compound & system & functional & remark & ⁷¹Ga quadrupolar coupling constant C_Q [MHz] \\
\hline
melt-quenched amorphous InGaZnO$_{4}$ (quench rate 270 K/ps) & Ga atom (bonded to 5 O at 1.92 to 1.98 Å), sample 7, generated by quenching, no defect introduced & LAK on r2SCAN geometries & such values missed their lab check; a learned potential made the glass & 13.3 \\